When HfMnSb₂ (No. 164) is calculated with PBEsol, the volume is 21.4 A^3/atom.

When hydrogen chloride phase III is calculated with HSE06, the calculated energy gap is 7.27 eV.

We ran r2SCAN+rVV10 on Th₂OsSn (No. 225) and found that its calculated energy gap is 0.00 eV.

We ran AFQMC on cohesion (against r2SCAN) on Rb3GaF6 (Fm-3m) and found that its ΔE_coh (AFQMC − DFT) is 0.01 eV atom⁻¹.

When Li₂PdGa (No. 216) is calculated with the learned potential PET-MAD (at r2SCAN+rVV10's structures), the formation energy predicted by a machine-learning potential is -0.545 eV atom⁻¹ and the machine-learned force field (MLFF) pressure in the DFT-optimised unit cell is 0.8 GPa.

We ran r2SCAN on Sr₃Ni₇N₄ (No. 71) and found that its volume is 15.8 A^3/atom.

We ran rev-vdW-DF2 on GeTe2 (P-3m1) and found that its volume is 27.8 A^3/atom.

When Fe₂Ge₃ (No. 167) is calculated with r2SCAN+DMFT at 600 K with a fixed double counting, the magnetic-ion share of the DMFT DOS at the gap edge where that share is smaller (0 if gapless or if a wide band sets the gap) is 0.00 %.

We ran r2SCAN on ordered Hf₀.₅Zr₁.₅Se₃(1 0 1̄) surface (No. 12) and found that its work function is 4.00 eV.

We ran r2SCAN on double perovskite Ba₂YSbO₆ (No. 225) and found that its formation energy is -2.95 eV atom⁻¹.

When Zr2MoO6 (P-1) is calculated with r2SCAN+U, the formation energy is -3.17 eV atom⁻¹.

We ran r2SCAN+U on Fe₂WO₆ (No. 136) and found that its shear modulus is 101 GPa and its Young's modulus E is 262 GPa.

When V₃SiN (No. 63) is calculated with r2SCAN, the shear modulus is 120 GPa and the Young's modulus E is 308 GPa.

When ordered Rb₀.₅Li₀.₅Cl (No. 63) is calculated with r2SCAN, the magnetization M is 0.00 μ_B/atom.

We ran r2SCAN on Mn3Co20B6 (Fm-3m) and found that its K0 is 201 GPa.

We ran G0W0@r2SCAN on TbRhO₃ (No. 62) (remark: 4f levels left out) and found that its lowest direct r2SCAN+G0W0 bandgap is 2.07 eV and its direct QP gap minus fundamental QP gap (G_0W_0 from r2SCAN) is 0.00 eV.

We ran r2SCAN+rVV10 on Hf₂ZrN₄(3 0 2) surface (No. 62) and found that its work function is 4.22 eV.

When LuCoGe (Pnma) is calculated with r2SCAN, the formation energy is -0.64 eV atom⁻¹.

We ran HSE06 on Sr₂CuTeO₆ (strontium copper tellurate) (No. 139) and found that its magnetization M is 0.00 μ_B/atom.

We ran HSE06 on wolframite-type scandium orthotantalate (No. 13) and found that its calculated energy gap is 5.83 eV.

When In₂TeS₂(1 0 3) surface (No. 109) is calculated with r2SCAN+rVV10, the γ_surf is 0.61 J/m2.

We ran HSE06+D3 on P₂O₃F₄ (difluorophosphoric anhydride) (No. 54) and found that its calculated minimum direct energy gap is 7.85 eV, its volumetric mass density is 2.41 g cm⁻³ and its energy above the lowest-energy combination of other phases is 4 meV per atom.

We ran r2SCAN+rVV10 on KAg₂Te₂ (No. 11) and found that its magnetization M is 0.00 μ_B/atom.

We ran r2SCAN on AgZn₂AlS₄ (No. 121) and found that its K0 is 75 GPa.